{"formula": "copper(III) fluoride (CuF₃)", "sg": "C2/m, #12", "case": "-1.6% biaxial strain in the (001) plane", "xc": "HSE06+D3(BJ)", "magnetic moment per atom [Bohr magnetons per atom]": 0.50}
{"formula": "Cr₃Co₆In₂Ga", "sg": "Immm, #71", "xc": "r2SCAN meta-GGA", "magnetic moment per atom [Bohr magnetons per atom]": 0.83}
{"formula": "Co6ZnGaSn4", "sg": "P6/mmm", "case": "on the lattice of Co6ZnGaGe4", "xc": "HSE06 hybrid DFT", "remark": "doubtful: the cells may be in different spin or electronic states, so their differences needn't come from the stated change", "magnetic moment per atom [Bohr magnetons per atom]": 0.26}
{"formula": "Ba₂LaRuO₆", "sg": "R-3, #148", "xc": "LDA (VWN)", "remark": "not the ground state", "magnetic moment per atom [Bohr magnetons per atom]": 0.29}
{"formula": "Nb₂MnVPt₄", "sg": "Cmmm, #65", "xc": "HISS", "magnetic moment per atom [Bohr magnetons per atom]": 0.58}
{"formula": "MnSF", "sg": "P3m1, #156", "xc": "LDA (VWN)", "remark": "not the ground state", "magnetic moment per atom [Bohr magnetons per atom]": 1.32}
{"formula": "Pt₇Ni", "sg": "Fm-3m, #225", "xc": "DFT-LDA", "remark": "doubtful", "magnetic moment per atom [Bohr magnetons per atom]": 0.19}
{"formula": "Ca₂LaRuO₆", "sg": "P-1, #2", "xc": "r2SCAN+SOC", "remark": "not the ground state", "magnetic moment per atom [Bohr magnetons per atom]": 0.30}
{"formula": "Mn₂GeSe₄", "sg": "Cmmm, #65", "xc": "optB86b-vdW+SOC", "remark": "not the ground state", "magnetic moment per atom [Bohr magnetons per atom]": 0.00}
{"formula": "BaRuAsO₆", "sg": "P312, #149", "xc": "r2SCAN meta-GGA", "remark": "not the ground state", "magnetic moment per atom [Bohr magnetons per atom]": 0.33}
{"formula": "TaNiCo₄", "sg": "F-43m, #216", "xc": "PBEsol+SOC", "magnetic moment per atom [Bohr magnetons per atom]": 0.63}
{"formula": "TiNiCo₅", "sg": "P4/mmm, #123", "case": "on the lattice of TiNiPt5", "xc": "DFT (PBEsol)", "remark": "doubtful", "magnetic moment per atom [Bohr magnetons per atom]": 1.15}
{"formula": "MnPt₈", "sg": "I4/mmm, #139", "xc": "DFT-LDA", "magnetic moment per atom [Bohr magnetons per atom]": 0.48}
{"formula": "CoRhF₆", "sg": "R-3, #148", "xc": "BLYP", "magnetic moment per atom [Bohr magnetons per atom]": 0.50}
{"formula": "FeCo₄Ge₃", "sg": "P4/mmm, #123", "xc": "DFT (PBEsol)", "magnetic moment per atom [Bohr magnetons per atom]": 0.84}
{"formula": "IrMnTe4", "sg": "P2/m", "xc": "DFT-LDA", "magnetic moment per atom [Bohr magnetons per atom]": 0.48}